Simulation summary

Task: estimate the PBEsol result for BaCu2SiSe2Te2 (C2) (remark: doubtful).
Answer: harmonic mean of the directional hole effective masses 1.852 m_0

Task: estimate the HSE06 result for PbTi$_2$O$_5$ (Pmmn) (under 6 GPa).
Answer: calculated E$_g$^dir 3.385 eV